Computed values

At the r2SCAN level, ThAgPO (space group #129) shows an ab-plane hole mass of 0.20 m_e and an effective mass of holes in the c direction of 0.61 m_e.

At the r²SCAN+rVV10 level, SbSCl9 (trichlorosulfonium hexachloroantimonate) (space group #166) shows an ab-plane hole mass of 5.7 m_e and an effective mass of holes in the c direction of 42 m_e.

At the r2SCAN level, Cs2Rb3F5 (space group C2/m) shows an effective mass of holes in the b direction of 12 m_e, a m_h* normal to the bc plane of 25 m_e and an effective mass of holes in the c direction of 33 m_e.

According to r²SCAN+rVV10, the lithium yttrium telluride Li3YTe3 (space group #148) has an ab-plane hole mass of 1.3 m_e and an effective mass of holes in the c direction of 0.24 m_e.

According to r²SCAN+U, the barium cobalt ruthenium oxide Ba3CoRu2O9 (space group #164) has an ab-plane hole mass of 3.8 m_e and an effective mass of holes in the c direction of 24 m_e.

At the r2SCAN level, SrWN3 (space group P1) shows a m_h at 29° to the (100) plane normal of 1.1 m_e, an effective mass of holes at an angle of 5° to [1−1−1] of 1.3 m_e and an effective mass of holes at an angle of 3° to [01−1] of 33 m_e.

According to r2SCAN, the promethium plutonium oxide PmPuO4 (space group #166) has an ab-plane hole mass of 3.3 m_e and an effective mass of holes in the c direction of 2.1 m_e.

At the r²SCAN+U level, the barium uranium vanadium oxide Ba3U2VO9 (space group #164) shows an ab-plane hole mass of 4.9 m_e.